At the HSE06 on r2SCAN geometries level, a Ga atom (bonded to 4 O; 3.76 Å from the defect) at an O vacancy (charge +2; the missing O was bonded to 1 Ga and 3 Zn; nearest metals Zn at 2.1 Å, Zn at 2.4 Å, Ga at 2.5 Å, Ga at 2.9 Å and Zn at 3.2 Å) in amorphous mixed oxide of indium, gallium and zinc in the atomic proportions 1:3:6 (remark: such values missed their lab check; a learned potential made the glass; the structure isn't a minimum in HSE06; includes a lasting rearrangement of the glass; the sign means little, as η is near 1) shows a ⁷¹Ga quadrupole coupling C_Q (eQV_zz/h) of 20.6 MHz.